GGA-PBEsol run on HfZrTiPd₄As₄ in P1, no. 1, neutral arsenic vacancy (next to 4 Pd, 2 Ti and 2 Zr), cell size N_atoms = 33 finished: calculated energy of the lowest unoccupied state relative to the highest occupied state = 0.000 eV
GGA-PBEsol run on MgZnFe2Pd12 in I4/mmm finished: density of states N(E) averaged over approximately EF ± 0.4 eV = 0.874 states/eV per atom, degree of spin polarisation around EF = -12.68 %, maximum site-projected spin moment = 3.182 μ_B, ΔH_mix relative to MgFePd₆ (P4/mmm) and ZnFePd₆ (P4/mmm) = 1.285 meV per atom
r²SCAN+D3(BJ) run on ordered HfSe₁.₅Te₀.₅ in P2/m, no. 10, neutral oxygen in an interstitial position, cell size N_atoms = 24 finished: largest host-atom relaxation distance = 0.895 Å
r²SCAN+D3(BJ)-ATM run on SrLaAuSTe₂ in Cmcm, no. 63, neutral lanthanum on the gold site, cell size N_atoms = 36 (remark: doubtful: the moment doesn't fit the electron count, so bands are partly filled on this k-mesh) finished: total spin moment ms of the cell = 1.617 μ_B, maximum site-projected spin moment = 0.312 μ_B
GGA-PBEsol run on Zr3NiCu2Al3 in P-62m finished: ΔHf = -0.55 eV per atom
GGA-PBEsol run on HfNi₄Au in F4̄3m, no. 216 finished: density of states N(E) averaged over approximately EF ± 0.4 eV = 0.746 states/eV per atom
r2SCAN meta-GGA run on BiSb3TeS5 in Pm finished: conduction-band effective mass = 0.28 m_0
HSE06 hybrid DFT run on FePtPdNi in R3m, no. 160, (112̄0) surface plane, 8.0 Å thin film finished: density of states N(E) averaged over approximately EF ± 0.2 eV = 0.312 states/eV per atom, degree of spin polarisation around EF = -38.60 %, maximum site-projected spin moment = 3.455 μ_B
MACE-MPA-0 (machine-learned potential) run on Ca₃Ni₇SiGe in R3m, no. 160 finished: GH = 42.83 GPa, Hill Young's modulus EH = 110.1 GPa, frequency of the highest optical mode at Γ in the computed cell = 326.1 cm⁻¹, ΔH_mix relative to Ca₃Ni₇Si₂ (R3̄m) and Ca₃Ni₇Ge₂ (R3̄m) = 3.678 meV per atom, Hill-averaged Poisson ratio = 0.286, polycrystalline longitudinal sound velocity = 4.990 km s⁻¹
r2SCAN meta-GGA run on V₃W₂Mo₃ in Immm, no. 71, (100) surface plane, 4.6 Å thin film finished: WF = 4.13 eV
r2SCAN meta-GGA run on HfAs in Cmcm, no. 63, (001) surface plane, 10.9 Å thin film finished: specific surface energy = 1.88 J/m^2
r2SCAN meta-GGA run on RuPtO₄ in I4₁md, no. 109, neutral platinum vacancy, 24-atom cell, μi = μi(pure element) finished: formation enthalpy = 3.27 eV
rVV10 run on ScTeSe₄ in C2/m, no. 12, 2D sheet, 3 monolayers (remark: doubtful: the cells may differ in a second way, such as a distortion that only some of them made, so their differences needn't come from the stated change) finished: cleavage energy = 0.39 J/m^2
GGA-PBEsol run on Hf4Zr3N7 in C2/m, neutral N vacancy (site 2 of 4), 42-atom cell finished: density of states N(E) averaged over approximately EF ± 0.4 eV = 0.329 states/eV per atom
GGA-PBEsol run on AuAl in P3̄1m, no. 162, thallium on the aluminum site, substituted fraction x = 1/18 finished: substitution energy E_sub = 1.57 eV
r2SCAN meta-GGA run on alpha-tungsten diphosphide, neutral phosphorus self-interstitial, cell size N_atoms = 36 finished: density of states N(E) averaged over approximately EF ± 0.4 eV = 0.289 states/eV per atom